First-principles data

LiInSe2 (I-42d) (on the lattice of LiGaSe2) was studied in r2SCAN+D4, where its static permittivity equals 8.1. In experiments on unstrained LiInSe2 (orthorhombic, Pna21), the static permittivity is 8.5.
Within r²SCAN, Cd2Mn2SeTe3 (P3m1) (remark: not the ground state) is found to have a lowest optical phonon at the zone centre (negative if imaginary) of 24.58 cm⁻¹.
Within LDA, NiAgCu3 (R3m) is found to have a density of states within about 0.2 eV of the Fermi level of 0.512 states/eV per atom, a spin polarisation near the Fermi level of -8.06 % and a largest spin moment on one atom of 0.128 μB.
Within r²SCAN, Li4Zr2Se3S3 (Cm) is found to have an energy of formation of -1.58 eV per atom.